DFT (r2SCAN) gives silver zinc tin sulfide (I4̄, #82) a stiffness matrix element C11 of 77.5 GPa, a stiffness matrix element C12 of 55.8 GPa, a stiffness matrix element C13 of 54.3 GPa, a stiffness matrix element C33 of 71.2 GPa, a stiffness matrix element C44 of 22.1 GPa and a stiffness matrix element C66 of 27.6 GPa. DFT (r2SCAN) predicts that Ni₄PtAl₅ (P4/mmm, #123) has a stiffness matrix element C11 of 221 GPa, a stiffness matrix element C12 of 159 GPa, a stiffness matrix element C13 of 163 GPa, a stiffness matrix element C33 of 228 GPa, a stiffness matrix element C44 of 122 GPa and a stiffness matrix element C66 of 122 GPa. r2SCAN+U predicts that gamma-lithium iron(III) oxide has a stiffness matrix element C11 of 293 GPa, a stiffness matrix element C12 of 129 GPa, a stiffness matrix element C13 of 93.2 GPa, a stiffness matrix element C33 of 144 GPa, a stiffness matrix element C44 of 108 GPa and a stiffness matrix element C66 of 127 GPa. r2SCAN+U gives PdCrO2 (R-3m) a stiffness matrix element C11 of 259 GPa, a stiffness matrix element C12 of 106 GPa, a stiffness matrix element C13 of 134 GPa, a stiffness matrix element C33 of 546 GPa, a stiffness matrix element C44 of 47.3 GPa and a stiffness matrix element C14 of -5.1 GPa. DFT (r2SCAN) gives Sc₆Ni₅Ga (Cmmm, #65) a stiffness matrix element C44 of 50.2 GPa, a stiffness matrix element C55 of 49.5 GPa and a stiffness matrix element C66 of 37.8 GPa. r2SCAN+rVV10 gives TaRhS₄ (Pmn2₁, #31) a stiffness matrix element C11 of 191 GPa, a stiffness matrix element C12 of 45.2 GPa, a stiffness matrix element C13 of 15.3 GPa, a stiffness matrix element C22 of 147 GPa, a stiffness matrix element C23 of 14.0 GPa and a stiffness matrix element C33 of 40.0 GPa. r2SCAN+rVV10 gives C₁₈H₁₂F₄MnN₂O₆ (P1̄, #2) a stiffness matrix element C11 of 25.8 GPa, a stiffness matrix element C12 of 20.4 GPa, a stiffness matrix element C13 of 19.5 GPa, a stiffness matrix element C22 of 68.9 GPa, a stiffness matrix element C23 of 43.5 GPa and a stiffness matrix element C33 of 46.0 GPa. DFT (r2SCAN) gives La₂Ga₂Al (C2/m, #12) a stiffness matrix element C46 of 1.4 GPa. r2SCAN+rVV10 gives ErMo(CN)8·4H2O (P4/nmm) a stiffness matrix element C11 of 74.5 GPa, a stiffness matrix element C12 of 14.0 GPa, a stiffness matrix element C13 of 30.7 GPa, a stiffness matrix element C33 of 42.5 GPa, a stiffness matrix element C44 of 26.0 GPa and a stiffness matrix element C66 of 7.2 GPa. DFT (r2SCAN) gives La₂MgIn₅ (I4/mmm, #139) a stiffness matrix element C11 of 102 GPa, a stiffness matrix element C12 of 18.7 GPa, a stiffness matrix element C13 of 34.4 GPa, a stiffness matrix element C33 of 104 GPa, a stiffness matrix element C44 of 39.2 GPa and a stiffness matrix element C66 of 31.1 GPa. r2SCAN+rVV10 gives LiGaBr₃ (P2₁/m, #11) a stiffness matrix element C11 of 34.3 GPa, a stiffness matrix element C12 of 11.2 GPa, a stiffness matrix element C13 of 9.0 GPa, a stiffness matrix element C22 of 32.7 GPa, a stiffness matrix element C23 of 11.9 GPa and a stiffness matrix element C33 of 32.5 GPa. DFT (r2SCAN) predicts that MgZrNi₂ (Fm3̄m, #225) has a stiffness matrix element C11 of 186 GPa, a stiffness matrix element C12 of 99.3 GPa and a stiffness matrix element C44 of 67.5 GPa.